First-principles data

## Zr8Cu3Zn (space group P4/mmm)
r2SCAN results
L* (CIELAB colour): 80
colour parameter a*: -1
b* (CIELAB color): -3
C* value in CIELAB color space: 3

## PbMn3(PO4)3 (space group Imma)
r2SCAN+U results
hull distance: 0.0 meV per atom
mass density: 4.56 g/cc
formation energy E_f calculated with spin–orbit coupling (SOC): -2.340 eV per atom